DFT results

Task: estimate the vdW-DF-C09 result for a (0001) film of Mn3Sn (about 8 Å thick, with Ti for the outermost Mn) (remark: doubtful).
Answer: calculated electronic band gap 0.00 eV

Task: estimate the PBEsol+D3(BJ) result for cubic AlSb(110) surface (thickness t = 4.4 Å).
Answer: calculated electronic band gap 1.40 eV
Experimentally, bulk AlSb (F-43m) has a band gap of 1.58 eV (indirect).

Q: What does HSE06 give for orthorhombic TiSnS4(110) surface [Imma] (thickness t = 5.1 Å)?
A: The calculated electronic band gap is 1.79 eV.

Q: What does HSEsol give for vacancy-ordered double perovskite Rb2SnBr6 [Fm-3m]?
A: The calculated electronic band gap is 2.27 eV.

Q: What does HSE06 give for tetragonal YInN2(001) surface [I4_1/amd] (thickness t = 7.0 Å) (remark: doubtful: the step to a band edge, which was taken from another method's bands, may not hold here)?
A: The calculated electronic band gap is 0.54 eV.

Task: estimate the HSE06 result for CdI2-type MgBr2.
Answer: calculated electronic band gap 5.58 eV
Experiment gives it a band gap of 8.2 eV.

Q: What does LDA give for orthorhombic Ga2AsBr [Pmn2_1]?
A: The calculated electronic band gap is 0.74 eV.

Task: estimate the LDA result for rhombohedral Ga3Al2As2Sb3(11-20) surface [R3m] (thickness t = 6.4 Å).
Answer: calculated electronic band gap 0.20 eV